{"compound": "a-GaZnO (Ga:Zn = 5:1)", "system": "Ga atom (bonded to 4 O; 3.37 Å from the defect) at interstitial H (charge -1; as H on metal; nearest metals Ga at 1.6 Å, Zn at 2.2 Å, Zn at 2.8 Å, Ga at 2.9 Å and Ga at 3.0 Å)", "method": "LAK on r2SCAN geometries", "remark": "such values missed their lab check; a learned potential made the glass; usually not the lowest form at this charge; the sign means little, as η is near 1", "⁷¹Ga quadrupolar coupling constant C_Q [MHz]": 10.8}
{"compound": "a-InGaO (In:Ga = 1:5)", "system": "Ga atom (bonded to 4 O; to 5 O without the defect; 2.16 Å from the defect) at an O vacancy holding one H (charge +1; as H on metal; the missing O was bonded to 3 Ga; nearest metals Ga at 1.8 Å, Ga at 1.9 Å, Ga at 2.2 Å, Ga at 3.6 Å and Ga at 3.8 Å)", "method": "DFT (r2SCAN)", "remark": "such values missed their lab check; a learned potential made the glass", "⁷¹Ga quadrupolar coupling constant C_Q [MHz]": 12.1, "EFG asymmetry parameter η": 0.49}